{"formula": "gas-phase dissociation Ga(MeCp)Me2 → GaMe2 + MeCp", "xc": "r²SCAN-D4//ωB97X-D3(BJ)", "remark": "not checked against measurements", "bond dissociation energy at 0 K [eV]": 2.75}
{"formula": "isolated slab with 6 metal-atom layers built from bulk ferroelectric Pca21 HfO2 in the (001) orientation", "case": "polar axis c, 1×2 cell, with 2 × (OH⁻ added on the positive face and H⁺ added on the negative face), doped with 1 N for O and 1 F for O per 52 Å² cell, dopants in the middle layers", "xc": "r²SCAN+rVV10", "remark": "not checked against measurements; sensitive to the arrangement of H; its sign can depend on which middle layer the dopants took", "change on doping in the vacuum-level step (polarization's positive face minus polarization's negative face) [eV]": -0.28}
{"formula": "gas-phase reaction RuI3 + H2 → RuHI2 + HI", "xc": "r²SCAN-D4//PBE0-D3(BJ)", "remark": "not checked against measurements", "reaction enthalpy at 298 K [kJ/mol]": 80.9}
{"formula": "the gas-phase dissociative electron attachment e⁻ + ZrCl2(OH)2 → ZrCl2(OH)⁻ + OH", "xc": "CCSD(T)//ωB97X-D3(BJ)", "remark": "not checked against measurements", "thermochemical threshold energy at 0 K [eV]": 4.35}